Simulation summary

transition-state theory on ωB97M-V//r²SCAN+rVV10 gives the reaction O-H* + Si2H6 → O-SiH3* + SiH4 (first ligand exchange) on low-cristobalite SiO2(101) with 4.9 single silanol groups per square nanometre (slab model with a 1.63 nm² lateral cell) (remark: r2SCAN+rVV10 missed its lab check on barriers; a lower path may exist) a log10 of the rate of crossing the barrier in s⁻¹ (from the gas at 1 Torr, per free site, 100 °C) of -18.2, a log10 of the rate of crossing the barrier in s⁻¹ (from the gas at 1 Torr, per free site, 200 °C) of -14.0, a log10 of the rate of crossing the barrier in s⁻¹ (from the gas at 1 Torr, per free site, 300 °C) of -11.3, a log10 of the rate of crossing the barrier in s⁻¹ (from the gas at 1 Torr, per free site, 400 °C) of -9.4, a log10 of the rate constant of crossing the barrier in s⁻¹ (from the adsorbed state, 100 °C) of -12.5 and a log10 of the rate constant of crossing the barrier in s⁻¹ (from the adsorbed state, 200 °C) of -7.5.
transition-state theory on HSE06-D3(BJ)//r²SCAN+rVV10 with a ωB97M-V cluster correction predicts that the etch step H(g) → H (on the site's own Si), with the surface's Si-Si (the named bond) parted, which frees SiH2(OH)2 (the first reaction of H• near the Si-Si back bond of (*Si)SiH(OH)2) on Si(111) covered by 1 ML H (one per top Si atom) (periodic surface cell, 1.15 nm² in area) (remark: r2SCAN+rVV10 missed its lab check on barriers; another bond may react more easily; semilocal DFT tends to lower or remove radicals' barriers) has a log10 of the rate of crossing the barrier in s⁻¹ (from the gas at 1 Torr, per free site, 25 °C) of -1.1, a log10 of the rate of crossing the barrier in s⁻¹ (from the gas at 1 Torr, per free site, 250 °C) of 1.4 and a log10 of the rate of crossing the barrier in s⁻¹ (from the gas at 1 Torr, per free site, 600 °C) of 2.7.
transition-state theory on RPBE//r²SCAN+rVV10 predicts that the reaction MoO2Cl2 → MoO2Cl* + Cl* (dissociative adsorption) on uncovered monoclinic WO3(001) (slab model with a 1.08 nm² lateral cell) (remark: r2SCAN+rVV10 missed its lab check on barriers) has a log10 of the rate of crossing the barrier in s⁻¹ (from the gas at 1 Torr, per free site, 100 °C) of -17.5, a log10 of the rate of crossing the barrier in s⁻¹ (from the gas at 1 Torr, per free site, 200 °C) of -14.1, a log10 of the rate of crossing the barrier in s⁻¹ (from the gas at 1 Torr, per free site, 300 °C) of -11.8 and a log10 of the rate of crossing the barrier in s⁻¹ (from the gas at 1 Torr, per free site, 400 °C) of -10.1.
transition-state theory on ωB97M-V//r²SCAN+rVV10 with a CCSD(T) cluster correction predicts that the reaction H2(g) + Cl* → H* + HCl(g) (exchange with a surface group; the two bonds swap partners) at a surface Si atom on Cl-passivated Si(001)-(2×1) with one C atom immediately below the reaction site (slab model with a 2.36 nm² lateral cell) (remark: not checked against measurements) has a log10 of the rate of crossing the barrier in s⁻¹ (from the gas at 1 Torr, per free site, 400 °C) of -11.8, a log10 of the rate of crossing the barrier in s⁻¹ (from the gas at 1 Torr, per free site, 600 °C) of -8.2, a log10 of the rate of crossing the barrier in s⁻¹ (from the gas at 1 Torr, per free site, 800 °C) of -5.9 and a log10 of the rate of crossing the barrier in s⁻¹ (from the gas at 1 Torr, per free site, 1000 °C) of -4.3.